Computed values

r2SCAN predicts that a two-dimensional structure of Pt4Se3STe4 (remark: doubtful: the cell and its end members may not have kept one structure) has an enthalpy of mixing from the two-dimensional end members PtSeTe and PtSTe of the same structure type of -1.421 meV atom⁻¹.

PBE gives a neutral O vacancy (4-fold site) in post-perovskite calcium iridate (30-atom simulation cell) a N(E) within ~0.4 eV of E_F of 0.518 states/eV per atom, a spin polarisation in the vicinity of the Fermi level of -8.95 % and a largest local magnetic moment (spin contribution) of 0.354 μB.

WC gives the (311) surface of Al (space group Fm-3m) (8.5 Å film) (remark: doubtful: it includes the strain energy of another functional's geometry) a γ_surf of 1.12 J m⁻². In the lab, Al (Fm-3m) shows a mean surface energy of 1.1 J/m² (300 K, approximate).

HSE06@PBE predicts that the (100) surface of Al5P2As3 (space group Imm2) (7.9-Å-thick slab) has an ionization potential of 5.96 eV.

r2SCAN predicts that a Ga atom occupying an In lattice site (7-fold site) in Pt3In7 (space group Im-3m) (3.57% Ga doping) has a unit-cell edge length a of 9.488 angstrom, a doped-site bond distance d_avg, averaged over the 7 nearest neighbours of 2.841 angstrom and a relative change in volume per atom of -0.879 %.

rev-vdW-DF2 predicts that a neutral Pt-on-Te antisite (site 1 of 2) in Pt2SSeTe2 (space group Pm) (24-atom cell) has an average displacement of first-nearest-neighbor atoms away from the defect site of -0.088 angstrom and a largest displacement magnitude among host-lattice atoms of 0.551 angstrom.

r2SCAN+rVV10 predicts that the (11-20) surface of delafossite PtCoO2 (4.2-Å-thick slab) has a N(E) within ~0.2 eV of E_F of 0.566 states/eV per atom.

PBE+D3 predicts that carborundum (space group P6_3/mmc) has a N(E) within ~0.2 eV of E_F of 0.114 states/eV per atom.